At the SCAN level, orthorhombic Bi2SiO5 (Cmc2_1) (remark: doubtful: it includes the strain energy of another functional's geometry) shows an energy of formation of -1.94 eV/atom.
At the HSE level, In5Sn3 (P4/mmm) shows an energy of formation of 0.06 eV/atom.
According to GGA-PBEsol, Ti4Tl3InSn4 (Cm) has an energy of formation of -0.10 eV/atom.
According to MACE-MPA-0 (machine-learned potential), Zn3CdSSe2Te (Ima2) has an energy of formation of -0.62 eV/atom.
At the SevenNet-0 (machine-learned potential) level, ZrTiFe4Zn40 (F-43m) shows an energy of formation of -0.11 eV/atom.
At the HSE level, Ru2SnPb3 (Fmm2) shows an energy of formation of 0.11 eV/atom.
At the DFT-LDA level, a two-dimensional crystal of GeSbTe3 (R3m) (thickness 1 layer) shows an energy of formation of -0.01 eV/atom.
At the MACE-MPA-0 (machine-learned potential) level, LaY3Sn4 (Cm) shows an energy of formation of -0.77 eV/atom.